{"formula": "Sc2MgS", "sg": "R-3m", "xc": "r2SCAN", "L*": 77, "CIELAB a*": -2, "CIELAB yellow-blue coordinate b*": -2, "C* value in CIELAB color space": 3}
{"formula": "U2PaCs3As6", "sg": "C2/m", "xc": "r²SCAN+rVV10", "largest sphere-integrated spin magnetic moment [Bohr magnetons]": 1.67}
{"formula": "Ga2Ni2Ba", "sg": "Fddd", "xc": "r2SCAN", "L*": 73, "CIELAB a*": 2, "CIELAB yellow-blue coordinate b*": 4, "C* value in CIELAB color space": 4}
{"formula": "Rh2ScY", "sg": "Fm-3m", "xc": "r2SCAN", "interband imaginary permittivity ε″ at 0.5 eV": 83, "interband imaginary permittivity ε″ at 0.75 eV": 41, "interband imaginary permittivity ε″ at 1 eV": 32, "interband imaginary permittivity ε″ at 1.25 eV": 19, "interband imaginary permittivity ε″ at 1.5 eV": 14, "interband imaginary permittivity ε″ at 2 eV": 9.8}